First-principles data

Q: What does GGA-PBE give for NaGd2CuS4 in Cmcm?
A: The atomic volume is 22 A^3/atom.